Simulation summary

[PBEsol] monoclinic KO3Cl(010) slab, 11.2 Å thin film: surface energy = 0.18 J/m2